Calculations on RbKSrBr$_4$ (Imma) with r²SCAN yield a density of 2.85 g/cm³, an energy above competing phases of 48 meV/atom and a cohesive energy of 3.39 eV/atom.

Calculations on O3-Na$_3$Ni$_2$SbO$_6$ with r²SCAN yield a density of 5.19 g/cm³, an energy above competing phases of -45 meV/atom and a cohesive energy of 4.33 eV/atom.

Calculations on TiFeAs (Pnma) with r²SCAN yield a density of 7.00 g/cm³, an energy above competing phases of 38 meV/atom, a cohesive energy of 4.74 eV/atom and a states at Fermi level of 0.50 per eV per atom.

With r²SCAN, we obtain for VTc$_2$Rh (Pmm2) a density of 10.47 g/cm³, a cohesive energy of 5.79 eV/atom and a states at Fermi level of 0.92 per eV per atom.

With r²SCAN+rVV10, we obtain for ordered Ta$_{0.5}$Nb$_{1.5}$S (P4mm) a density of 8.52 g/cm³, an energy above competing phases of 16 meV/atom, a cohesive energy of 6.59 eV/atom and a states at Fermi level of 0.61 per eV per atom.

With r²SCAN+rVV10, we obtain for Fr$_2$HfI$_6$ (Fm$\bar{3}$m) a density of 5.82 g/cm³ and an energy above competing phases of -75 meV/atom.

Calculations on BeWN$_2$ (P6$_3$mc) with r²SCAN yield a density of 10.35 g/cm³, an energy above competing phases of -94 meV/atom and a cohesive energy of 6.25 eV/atom.

Calculations on CuUNS (P4/nmm) with r²SCAN yield a density of 9.29 g/cm³, an energy above competing phases of 49 meV/atom, a cohesive energy of 5.52 eV/atom and a states at Fermi level of 0.33 per eV per atom.

Calculations on UO3 (Cmmm) with r²SCAN+rVV10 yield a density of 6.18 g/cm³, an energy above competing phases of 103 meV/atom and a cohesive energy of 6.78 eV/atom. Experiment gives UO3 (phase not stated) a density of 7.29 g/cm³ (288 to 298 K).

With r²SCAN, we obtain for cubic perovskite BaBiO$_3$ a density of 7.85 g/cm³, an energy above competing phases of 27 meV/atom, a cohesive energy of 4.54 eV/atom and a states at Fermi level of 0.16 per eV per atom. In the lab, BaBiO3 (orthorhombic) shows a density of 7.88 g/cm³.

Calculations on GdMg3 (Fm-3m) with GGA-PBE yield a density of 3.84 g/cm³, an energy above competing phases of -20 meV/atom, a cohesive energy of 2.14 eV/atom and a states at Fermi level of 0.59 per eV per atom.

With r²SCAN+U, we obtain for Na$_2$GeVO$_5$ (P4/nmm) a density of 3.70 g/cm³ and an energy above competing phases of -1 meV/atom.

Calculations on PbCrO$_4$ (P2$_1$/c) with r²SCAN yield a density of 6.09 g/cm³, an energy above competing phases of -92 meV/atom and a cohesive energy of 4.71 eV/atom. In the lab, it shows a density of 6 g/cm³ (crocoite, specific gravity) and a cohesive energy of 4.3516 eV per atom (298.15 K, atomisation enthalpy at 298 K).

Calculations on FeHAs2O7 (P1) with r²SCAN+U yield a density of 4.04 g/cm³ and an energy above competing phases of 2 meV/atom.

Calculations on EuIr2 (P63/mmc) with r²SCAN yield a density of 16.17 g/cm³, an energy above competing phases of 18 meV/atom, a cohesive energy of 6.04 eV/atom and a states at Fermi level of 1.45 per eV per atom.

With r²SCAN, we obtain for ThIr$_2$B$_2$ (P6$_2$22) a density of 14.00 g/cm³, an energy above competing phases of 40 meV/atom, a cohesive energy of 7.29 eV/atom and a states at Fermi level of 0.57 per eV per atom.

Calculations on Eu$_2$ReH$_7$ (Fmm2) with r²SCAN yield a density of 7.08 g/cm³, an energy above competing phases of -18 meV/atom and a cohesive energy of 3.34 eV/atom.

Calculations on YThW2N6 (I-42m) with r²SCAN yield a density of 10.58 g/cm³, a cohesive energy of 6.70 eV/atom and a states at Fermi level of 0.16 per eV per atom.

Calculations on RhZn$_3$ (I4/mmm) (spin-restricted) with r²SCAN yield a density of 9.22 g/cm³, a cohesive energy of 2.83 eV/atom and a states at Fermi level of 0.306 per eV per atom.

Calculations on Sc2MgSi2 (P4/mbm) with GGA-PBE yield a density of 3.03 g/cm³, an energy above competing phases of -1 meV/atom, a cohesive energy of 4.44 eV/atom and a states at Fermi level of 0.36 per eV per atom.

Calculations on MnVO$_4$ (C2/m) with r²SCAN+U+rVV10 yield a density of 3.96 g/cm³ and an energy above competing phases of 25 meV/atom.

Calculations on Cs2KCrCl6 (Fm-3m) with r²SCAN+U yield a density of 3.10 g/cm³ and an energy above competing phases of -9 meV/atom.

Calculations on Mn2MoCl7 (C2) with r²SCAN+rVV10 yield a density of 3.26 g/cm³ and a cohesive energy of 3.70 eV/atom.

Calculations on Sr(OH)$_2$·H$_2$O (Pmc2$_1$) with r²SCAN+rVV10 yield a density of 3.16 g/cm³, an energy above competing phases of -19 meV/atom and a cohesive energy of 4.16 eV/atom.